r²SCAN+rVV10 gives Mg5TeSe4 (I-4m2) a shear modulus of 16 GPa and a Young modulus of 43 GPa.
r²SCAN+rVV10 gives AgZnGaTe3 (P-4) a shear modulus of 20 GPa and a Young modulus of 52 GPa.
DFT-r2SCAN gives NaCu3Sb2 (C2/m) a shear modulus of 15 GPa and a Young modulus of 40 GPa.
r²SCAN+rVV10 predicts that TbPdIn (P-62m) has a shear modulus of 31 GPa and a Young modulus of 85 GPa.
DFT-r2SCAN predicts that Ca3Nb2O8 (R-3m) has a shear modulus of 44 GPa and a Young modulus of 114 GPa.
DFT-r2SCAN predicts that CsYZnTe3 (Cmcm) has a shear modulus of 12 GPa and a Young modulus of 31 GPa.
DFT-r2SCAN gives Ti3SnN (Pm-3m) a shear modulus of 75 GPa and a Young modulus of 193 GPa.
r²SCAN+U predicts that Mn13Ga4Ge2Sb2O28 (C2/m) has a shear modulus of 49 GPa and a Young modulus of 130 GPa.
DFT-r2SCAN gives Na4IrO4 (I4/m) a shear modulus of 29 GPa and a Young modulus of 73 GPa.
DFT-r2SCAN predicts that Ti4Zn3Ga (Pmmm) has a shear modulus of 67 GPa and a Young modulus of 169 GPa.
r²SCAN+rVV10 predicts that Pb31SnSe32 (Pm-3m) has a shear modulus of 31 GPa and a Young modulus of 77 GPa.
DFT-r2SCAN predicts that calcium tellurite (P21) has a shear modulus of 20 GPa and a Young modulus of 49 GPa.
DFT-r2SCAN gives Mg8CoPd40Sb7 (I4/mmm) a shear modulus of 48 GPa and a Young modulus of 129 GPa.
DFT-r2SCAN predicts that Y2Pd2Ge3 (Cmcm) has a shear modulus of 63 GPa and a Young modulus of 160 GPa.
DFT-r2SCAN predicts that CsHgHF6 (Cm) has a shear modulus of 8 GPa and a Young modulus of 20 GPa.
DFT-r2SCAN predicts that Hf2TcIr (Fm-3m) has a shear modulus of 114 GPa and a Young modulus of 291 GPa.
DFT-r2SCAN gives Sm2GaTe (Cmcm) a shear modulus of 39 GPa and a Young modulus of 98 GPa.
r²SCAN+rVV10 predicts that PbSnS2 (Pmc21) has a shear modulus of 22 GPa and a Young modulus of 54 GPa.
r²SCAN+D4 gives TiGeTe4 (Cmc21) a shear modulus of 19 GPa and a Young modulus of 46 GPa.
r²SCAN+rVV10 gives LuCrB4 (Pbam) a shear modulus of 221 GPa and a Young modulus of 495 GPa.
DFT-r2SCAN gives SrYPd2 (Amm2) a shear modulus of 23 GPa and a Young modulus of 61 GPa.
DFT-r2SCAN gives InSiSe3 (R-3) a shear modulus of 14 GPa and a Young modulus of 35 GPa.
DFT-r2SCAN gives FeCo6 (I4/mmm) a shear modulus of 109 GPa and a Young modulus of 278 GPa.
DFT-r2SCAN predicts that Sr4ZrO6 (R-3c) has a shear modulus of 50 GPa and a Young modulus of 128 GPa.